Calculations on RbCdBiBr₂Cl₄ (C2) with PBEsol yield an atomic volume of 34.2 Å³ per atom.
With r²SCAN, we obtain for KV₂Cl₆ (P3̄1m) an atomic volume of 26.6 Å³ per atom.